(100) Cd2SSe surface (Pmmn, no. 59), film 3.9 angstroms in thickness | DFT-PBEsol | EA 4.3 eV
HfPd2Au6 (C2/m) | MACE-MPA-0 (machine-learned potential) | lowest ω_opt(Γ) (< 0 if imaginary) 62.40 cm-1
BiSb3Se8 (P1) | DFT (LDA) (remark: doubtful: it includes the strain energy of another functional's geometry) | E_form -0.2 eV atom⁻¹
Y8Co3CuS4 (Cm, no. 8) | DFT-PBEsol | cell volume per atom 20 Å³/atom
Mg3Pd (P63cm, no. 185), neutral vacancy on the magnesium sublattice (V_Mg) (site 2 of 4), periodic cell with 24 atoms | DFT-PBEsol | density of states within about 0.4 eV of the Fermi energy 0.439 states/eV per atom
(100) PbSnSe2 surface (Cmmm, no. 65), film 10.6 angstroms in thickness | DFT (LDA) (remark: doubtful: it includes the strain energy of another functional's geometry) | surface energy σ 0.5 J/m2
(110) TiNb2Mn3 surface (P4/mmm, no. 123), film 8.5 angstroms in thickness | AM05 (remark: doubtful) | density of states within about 0.2 eV of the Fermi energy 1.029 states/eV per atom
SnPtSe4 (C2/m, no. 12), 2D slab, 1L | MS2 | calculated direct gap Eg,dir 1.510 eV
Ta2Pt2SiGe (Pmn21) | SevenNet-0 (machine-learned potential) | cell volume per atom 16 Å³/atom
PuBr3-type neodymium bromide, 2D slab, layer count 2 | rVV10 | directionally averaged hole effective mass (harmonic mean) 1.186 mₑ | maximum local spin moment 3.047 μB
Ti4AlSiN2 (P-6m2, no. 187), neutral vacancy on the aluminum sublattice (V_Al), periodic cell with 32 atoms | DFT-r2SCAN | average nearest-neighbor outward relaxation at the defect site -0.005 Å | largest displacement of a host atom 0.047 Å
NbMo2SSe5, 2D slab | DFT-r2SCAN | density of states within about 0.4 eV of the Fermi energy 0.344 states/eV per atom
Ta5CdS12 (P3, no. 143), two widely spaced dopants | DFT (LDA) | density of states within about 0.4 eV of the Fermi energy 0.374 states/eV per atom
NbMo2Se2Te4 (P3m1, no. 156), neutral vacancy on the molybdenum sublattice (V_Mo) (site 2 of 2), relative to the pure elements, supercell of 36 atoms | r2SCAN+SOC (remark: doubtful: it includes the strain energy of another functional's geometry) | E_f 3.0 eV
AgCuSn (F-43m), Pb substituting for Ag, 1 in 8 | DFT-r2SCAN | substitution energy E_sub 0.1 eV
SrInGaS4 (I222, no. 23) | DFT-HSE06 | mass density 3.767 g/cm^3 | avg. NN distance rNN 2.439 Å | average bond length from In to its 4 closest atoms 2.467 Å | average bond length from Ga to its 4 closest atoms 2.296 Å
Pt3Bi4Te2 (P31m, no. 157) | DFT-PBEsol | cell volume per atom 26 Å³/atom
TaS2H (R3m), sheet, 1 layer | DFT (LDA) | EA 4.3 eV
(100) Fe3PtNi2 surface (Pmma, no. 51), film 3.6 angstroms in thickness | DFT-r2SCAN | net magnetization 1.9 Bohr magnetons per atom
(100) ScPtPdZn surface (I-4m2, no. 119), film 4.1 angstroms in thickness | DFT-r2SCAN | WF 3.8 eV
K2AuAsS4 (P21/m), neutral S-on-Au antisite, 32-atom cell, from the pure elements | DFT-HSE06 (remark: doubtful: it includes the strain energy of another functional's geometry) | E_f 1.4 eV
(11-20) GaAlBi2 surface (R3m, no. 160), film 4.5 angstroms in thickness | DFT-PBEsol | VBM depth below vacuum 4.5 eV
(001) Ti2Te3 surface (C2/m, no. 12), film 17.3 angstroms in thickness | DFT-PBEsol | surface energy σ 0.5 J/m2
(110) La3Zn2Al surface (P4/mmm, no. 123), film 13.0 angstroms in thickness | DFT-PBEsol | density of states within about 0.2 eV of the Fermi energy 0.881 states/eV per atom